Calculated properties

monoclinic Zn₄S₂SeTe (Pm), ε_biax = -0.8% in the (001) plane / r²SCAN / direction-averaged hole mass mh (harmonic mean) 0.332 m_e / E(ε) − E(0) 1.099 meV atom⁻¹ / average in-plane stress (tensile positive) -0.985 GPa
monoclinic In₂Al₃N₅ (C2/m), ε_biax = -1% in the (001) plane / TM / direction-averaged hole mass mh (harmonic mean) 0.597 m_e
trigonal Na₂PtC₆N₆ (P3̄1m), ε_biax = +1% in the (0001) plane / HSE (remark: doubtful) / direction-averaged hole mass mh (harmonic mean) 3.938 m_e
NaBaZnSb (F-43m) / r²SCAN (remark: doubtful) / direction-averaged hole mass mh (harmonic mean) 0.659 m_e
In2Te5 (Cmc21) / rev-vdW-DF2 (remark: doubtful: two programs disagree under rev-vdW-DF2) / direction-averaged hole mass mh (harmonic mean) 0.365 m_e
triclinic Au₈SiGe₃S₁₂ (P1), with the lattice vectors of Ag₈SiGe₃S₁₂ / r²SCAN / direction-averaged hole mass mh (harmonic mean) 1.104 m_e
tetragonal AgCdPS₄ (I4̄) / r²SCAN / direction-averaged hole mass mh (harmonic mean) 0.788 m_e
Sn2BiNbO6 (R3), +3% uniaxial strain along [11-20] / DFT-LDA / direction-averaged hole mass mh (harmonic mean) 0.612 m_e
tetragonal Mg₂ZrTiO₆ (P4/mmm) / revTPSS (remark: doubtful) / direction-averaged hole mass mh (harmonic mean) 1.614 m_e
triclinic C₁₄H₄Se₁₂ (P1̄) / SG4 / direction-averaged hole mass mh (harmonic mean) 1.321 m_e
tetragonal KCuBi₂O₂S₂ (P4̄m2) / r2SCAN+D3(BJ) / direction-averaged hole mass mh (harmonic mean) 1.026 m_e
chrysene (C₁₈H₁₂), at a pressure of 1 GPa / r2SCAN+D3(BJ) / direction-averaged hole mass mh (harmonic mean) 1.683 m_e